| Compound | Space group | System | Theory | ΔE<sub>RPBE</sub> vs. competing-phase mixture [meV atom⁻¹] |
|---|---|---|---|---|
| Li<sub>7</sub>Rh | Pmna | compare: mixture | RPBE against the same mixture | 18 |